First-principles data

ordered MoSe₀.₅Te₁.₅ [Pmn2₁] by vdW-DF-cx => average electron effective mass 0.53 m_e
beta-Ge₃N₄ [P6₃/m], (0001) slab, 4.7 Å thin film by DFT-PBEsol => E_vac − E_VBM 6.2 eV
InS [P6̄m2], free-standing 2D crystal, 2 layers thick by PBE+D3(BJ) => E_vac − E_VBM 6.1 eV
In₂GaAlSb₄ [Cm], (0 1 0) slab, 9.1 Å thin film by r2SCAN+D3(BJ) => E_vac − E_VBM 4.9 eV
ordered Hf₀.₅Zr₀.₅S₂ [I4̄m2], (1 0 0) slab, 10.1 Å thin film by HSE06@PBE => theoretical minimum vertical band gap 2.494 eV
TaMoS₄ [P6̄m2], In replacing Mo (InMo), 1/4 substitution by DFT-PBEsol => DOS within ~0.4 eV of E_F 0.590 states/eV per atom
ordered Ta₀.₈Nb₀.₂C, (100) surface slab, parent-cubic {211} orientation, thickness of about 9 Å, with replacement of the outermost tantalum by titanium by DFT-r2SCAN => work function Φ 4.0 eV
PaSb₂, (100) surface slab, roughly 9 Å in thickness, outermost Sb sites occupied by As by DFT-r2SCAN => electron affinity 4.2 eV
2H-AlP, (101̄0) slab, 10.1 Å thin film by DFT-PBE => theoretical bandgap 1.8 eV; vs expt.: bulk AlP (zinc blende, F-43m): band gap 2.43 eV (298 K)
MnFeAl₂ [P4/mmm], (1 1 0) slab, 8.1 Å thin film by DFT-PBEsol => magnetization M 0.9 μB per atom
TiAl3-type TaPd₃, (1 0 0) slab, 7.9 Å thin film by DFT-PBE => work function Φ 4.7 eV
cubic BAs [F4̄3m], (1 1 0) slab, 6.7 Å thin film by DFT-PBEsol => surface energy σ 1.7 J/m^2
SnSi2Ge3 [Imm2], (010) surface, 6.1 Å film, hydrogen-capped by HSEsol => theoretical bandgap 1.6 eV
NaMg₄Sc [F4̄3m] by DFT-PBEsol => unit cell dimension a 8.401 Å
ordered GeS₁.₄Se₀.₆ [P3m1], Te replacing Se (TeSe) (site 2 of 3), 1/12 substitution by DFT (LDA) (remark: doubtful: it includes the strain energy of another functional's geometry) => ΔE_sub 0.4 eV
diamond-cubic Ge [Fd3̄m], (1 1 1) slab, slab thickness 16.4 Å, H-passivated by DFT-PBE => theoretical minimum vertical band gap 0.303 eV
SnGeTe2 [Cm], (010) surface, 8.6 Å film by DFT-HSE06 => electron affinity 3.8 eV
Sn₂GeSe₆ [C2/m] by r2SCAN+D3(BJ) => reciprocal of the direction-averaged inverse hole effective mass 0.427 m_e
ScAu₂, (001) surface slab, roughly 13 Å in thickness, outermost Au sites occupied by Cu by LDA (VWN) (remark: doubtful) => DOS within ~0.2 eV of E_F 0.681 states/eV per atom
SnPb₃Se₄ [Pm3̄m] by MACE-MPA-0 (machine-learned potential) => formation energy -0.5 eV/atom
Ge7Si3 [Cm], P substituting for Si (site 2 of 3), 1 in 9 by DFT-PBEsol => unit cell dimension a 6.889 Å, lattice parameter b 3.967 Å, lattice constant c 16.24 Å, average nearest-neighbor distance at the 4-coordinate dopant site 2.393 Å, lattice volume change on a per-atom basis -0.235 %
Hf5ZrGa2N2 [Cm] by DFT-r2SCAN => DOS within ~0.4 eV of E_F 0.454 states/eV per atom
cubic perovskite ScRh₃B by LAK => DOS within ~0.4 eV of E_F 0.494 states/eV per atom
Li₂GeO₃ [Cmc2₁], N replacing O (NO) (4-fold site), 1/18 substitution by DFT-r2SCAN => net spin magnetic moment per cell 1 μ_B, largest atomic spin magnetic moment 0.578 μ_B